Simulation summary

compound & space group & system & functional & remark & result \\
\hline
cubic Al2Sc & Fd-3m & unsupported (111) film with a thickness of 1.53 nm, made, 13 atomic layers thick, terminated on each side by Al 1.64 Å above the next Sc plane before relaxation, current in the [10-1] direction at 300 K & r2SCAN meta-GGA & not checked against measurements & ballistic conductance per unit width for a Fermi level shift of -0.2 eV 10.5 G₀/nm; ballistic conductance per unit width for a Fermi level shift of -0.1 eV 8.98 G₀/nm; ballistic conductance per unit width for a Fermi level shift of +0.1 eV 8.14 G₀/nm; ballistic conductance per unit width for a Fermi level shift of +0.2 eV 6.93 G₀/nm \\
monoclinic ZrO2 & P21/c & Ge_Zr-Al_Zr, charge 0, spin 1/2, about C1 symmetry, nucleus: Zr with 7 O at 2.03 to 2.29 Å, 2.21 Å from the atom with the most spin & DD-PBE0 on HSE06 geometries & a lower, rearranged state exists & e²qQ/h (⁹¹Zr) 33.7 MHz; local spin population from Voronoi analysis -0.008 electrons \\
H diffusion along the Σ5(210)[001] STGB in fcc Au & - & - & r2SCAN meta-GGA & this method missed its lab check & E_a along [001], with any defect formation energy included 0.20 eV; E_a along [1-20], with any defect formation energy included 0.22 eV; change in diffusion activation energy from bulk to boundary (direction of lowest activation energy) 0.03 eV; Q_gb,min − Q_bulk + E_seg -0.35 eV \\
SiF on Si-terminated tetragonal WSi2(112) with 12.9 preadsorbed O atoms per nm² & - & lateral cell area: 1.24 nm² & RPBE//rev-vdW-DF2 & the same calculation in rev-vdW-DF2 missed its lab check on clean surfaces; the surface itself rearranges; the layer rearranges into a higher form than its reference, and a lower one may exist; may include a further rebuilding of the surface & E_form (ref. HF(g), SiH4(g), H2(g)) 0.38 eV; ΔΔE_ads vs. clean surface (positive = weaker binding) 1.24 eV \\
the reaction CH3CH2OH* + Cl* → CH3CH2O* + HCl* on Ir(111) precovered with 7.8 Cl per nm² & - & 1.03 nm² cell & optB88-vdW//rev-vdW-DF2 & the same calculation in rev-vdW-DF2 missed its lab check on clean surfaces' barriers; the barrier may be too high, as the path starts above the reactants' lowest state; the layer rearranges into a higher form than its reference, and a lower one may exist; the search may have missed a lower arrangement of the layer; it binds differently on the clean surface & ΔE_TS relative to the clean surface (gas-phase reference for both) 1.03 eV \\
F2 on unpassivated GaAs(110) & - & coverage 0.74 per nm², reacted: split into F (on As) and F (on Ga), 1 F-F bond opened & HSE06-D3//r2SCAN+rVV10 & the same calculation in r2SCAN+rVV10 missed its lab check & reactive adsorption energy from the gas (negative if exothermic) -6.10 eV \\
CaMgSi2O6 glass & - & reaction Ca-O + NH3 → Ca-NH2 + H-O of one molecule with one Ca-O bond, typical Ca–O bond of 2.44 Å, with 5 O around the attacked Ca and 1 Si, 1 Mg and 2 Ca on the leaving O, at angles of 90°, 95° and 123° to the bond & r2SCAN on r2SCAN+rVV10 geometries & the same calculation in r2SCAN+rVV10 missed its lab check on reaction energies; a learned potential made the glass; other bonds change too; the search is unsure in glasses with a metal & reaction energy ΔE referenced to the isolated molecule and the bare glass, negative if favorable 1.85 eV \\
hydrogenated amorphous silicon carbonitride (SiCN:H) with 21% H (modelled as Si46N32C26H28) & - & reaction Si-H + HCl → Si-Cl + H2 of one molecule with one Si-H bond, at one 1.49 Å bond picked for a low transition state, with the attacked Si bonded to 1 H and 3 C, and the leaving H to 1 Si & r2SCAN on r2SCAN+rVV10 geometries & barely checked against measurements; the glass is a bond-switching model; this glass's gap and easiest reactions may be those of defects; probably about 0.2 eV too low, to judge by coupled cluster on molecules & transition state energy E_TS (referenced to the free gas and pristine glass) 1.09 eV; barrier to reaction from the molecule's energetically most favourable state beside the bond 1.03 eV \\
gaseous SeMe(NEt2) & - & name: (diethylamido)(methyl)selenium & ωB97X-D3(BJ) & - & Hirshfeld charge on Se 0.09 e; Hirshfeld charge of the methyl ligand 0.00 e; Hirshfeld partial charge on the diethylamino group -0.08 e \\
the reactant complex of the gas-phase oxidative addition Ru(CH3)Cp(CO) + Cl2 → Ru(CH3)CpCl2(CO) & - & singlet & ωB97X-D3(BJ) & - & internuclear distance R(Cl-Cl) of the bond that undergoes scission 2.08 angstrom; Mayer index for the Cl–Cl bond that undergoes scission 0.86; Ru–Cl bond length (shorter bond formed by the reaction) 2.26 angstrom; Ru–Cl bond order (Mayer) for the shorter of the bonds formed in the reaction 0.73; r(Ru–Cl) for the longer of the bonds formed in the reaction 3.67 angstrom; ruthenium–chlorine Mayer bond order for the longer bond formed during the reaction 0.15 \\
vacuum-separated HfO2 (001) slab containing 6 cation layers and constructed from the monoclinic structure (space group P21/c) & - & (2×1) slab cell, clean, 1 La-for-Hf and 1 F-for-O substitutions per 53 Å² surface unit cell, dopants in the subsurface cation layer (second from the surface) & PBEsol on r2SCAN+rVV10 geometries & not checked against measurements; includes a lasting rearrangement of the host & solution energy of La taking up hexagonal La2O3 and HF and giving off monoclinic HfO2 and H2O -0.342 eV per La; change in vacuum-level discontinuity on dopant incorporation (surface near the dopants minus remote surface) 0.18 eV \\
Ge dangling bond (backed by two Si and one Ge) with added SH near the interface of SiO2 on relaxed Si0.5Ge0.5(001) & - & 0.9 Å deep in Si0.5Ge0.5, measured from interface 1 & HSE06 hybrid DFT & one site in one model; the site was built around H, so may be tight; a lower structure may be missing; not checked against measurements & E_bind (>0 = bound) relative to free SH•, charge 0 before and after 2.44 eV; SH binding energy (positive = bound), free-radical reference, Fermi level at the top of the Si0.5Ge0.5 valence band 2.44 eV; passivation energy relative to a free SH radical (positive for binding), mid-gap Fermi level in Si0.5Ge0.5 2.28 eV; binding energy (positive if bound) relative to a free SH radical, Fermi level at the CBM of Si0.5Ge0.5 1.82 eV \\